NiTeO3 in Pnma, start: r²SCAN; spin-polarised G0W0 from r2SCAN (with r2SCAN+U's spin-orbit coupling added); r2SCAN+G0W0 band gap with SOC 3.80 eV; splitting between majority- and minority-spin CBMs in r²SCAN-based G0W0 with spin-orbit interaction 0.00 eV; spin-orbit-corrected offset of the lowest empty d level above EC in single-shot GW starting from r2SCAN 0.00 eV
MnCaNaO4 in Cmcm, no. 63, start: r²SCAN; spin-polarised G0W0 from r2SCAN (with PBEsol+U's spin-orbit coupling added); r2SCAN+G0W0 band gap with SOC 3.72 eV; splitting between majority- and minority-spin CBMs in r²SCAN-based G0W0 with spin-orbit interaction 0.00 eV; spin-orbit-corrected offset of the lowest empty d level above EC in single-shot GW starting from r2SCAN 0.00 eV
NiSnF4 in P-1, start: r²SCAN; spin-polarised G0W0 from r2SCAN (with r2SCAN+U's spin-orbit coupling added); r2SCAN+G0W0 band gap with SOC 5.86 eV; splitting between majority- and minority-spin CBMs in r²SCAN-based G0W0 with spin-orbit interaction 0.00 eV; spin-orbit-corrected offset of the lowest empty d level above EC in single-shot GW starting from r2SCAN 0.21 eV
MnMgO3 ilmenite, start: r²SCAN; spin-polarised G0W0 from r2SCAN (with PBEsol+U's spin-orbit coupling added); r2SCAN+G0W0 band gap with SOC 3.69 eV; splitting between majority- and minority-spin CBMs in r²SCAN-based G0W0 with spin-orbit interaction 0.09 eV; spin-orbit-corrected offset of the lowest empty d level above EC in single-shot GW starting from r2SCAN 0.00 eV
copper metavanadate (CuV2O6) in P-1, no. 2, start: r²SCAN; spin-polarised G0W0 from r2SCAN (with r2SCAN+U's spin-orbit coupling added); r2SCAN+G0W0 band gap with SOC 2.61 eV; splitting between majority- and minority-spin CBMs in r²SCAN-based G0W0 with spin-orbit interaction 0.91 eV; spin-orbit-corrected offset of the lowest empty d level above EC in single-shot GW starting from r2SCAN 0.00 eV
Nb6Mn3O11 in P-3m1, no. 164, start: r²SCAN; spin-polarised G0W0 from r2SCAN (with r2SCAN+U's spin-orbit coupling added); r2SCAN+G0W0 band gap with SOC 1.11 eV; splitting between majority- and minority-spin CBMs in r²SCAN-based G0W0 with spin-orbit interaction 0.00 eV; spin-orbit-corrected offset of the lowest empty d level above EC in single-shot GW starting from r2SCAN 0.00 eV
MnCuO2 in C2/m, no. 12, start: r²SCAN; spin-polarised G0W0 from r2SCAN (with PBEsol+U's spin-orbit coupling added); r2SCAN+G0W0 band gap with SOC 1.60 eV; splitting between majority- and minority-spin CBMs in r²SCAN-based G0W0 with spin-orbit interaction 0.00 eV; spin-orbit-corrected offset of the lowest empty d level above EC in single-shot GW starting from r2SCAN 0.00 eV
murdochite-type Ni6MnO8 in Fm-3m, start: r²SCAN; spin-polarised G0W0 from r2SCAN (with PBEsol+U's spin-orbit coupling added); r2SCAN+G0W0 band gap with SOC 2.83 eV; splitting between majority- and minority-spin CBMs in r²SCAN-based G0W0 with spin-orbit interaction 0.43 eV; spin-orbit-corrected offset of the lowest empty d level above EC in single-shot GW starting from r2SCAN 0.00 eV